DFT results

crystal  symmetry  functional  calculated electronic band gap [eV]
orthorhombic Sc₃IF₈  Amm2  HSE06  3.59